Calculated properties

Compound, Space group, Case, Functional, Remark, Result
CsCuTe3, C2/c, (010)-oriented surface, "HSE06, as a correction to r2SCAN", -, HSE06 electron affinity 3.26 eV; ionization energy of the lowest-energy surface (HSE06) 4.13 eV
GdO2Sc, R-3m, (01-12)-oriented surface, "HSE06, as a correction to r2SCAN", -, HSE06 electron affinity 2.04 eV; E_vac − E_VBM (HSE06) 2.63 eV
metamunirite (sodium vanadium trioxide), -, (100)-oriented surface, "HSE06, as a correction to r2SCAN", the crystal distorts in a learned potential, HSE06 electron affinity 3.12 eV; ionization energy of the lowest-energy surface (HSE06) 7.77 eV
Pb2PrSbO6, R-3, (01-12) surface, "HSE06, as a correction to r2SCAN", 4f levels left out, HSE06 electron affinity 1.83 eV; ionization energy of the lowest-energy surface (HSE06) 5.81 eV
cubic LaAlO3, Pm-3m, (110) surface, "HSE06, as a correction to r2SCAN", about 1.5 eV less on a face of like energy; the crystal distorts in a learned potential, HSE06 electron affinity 2.54 eV; E_vac − E_VBM (HSE06) 7.42 eV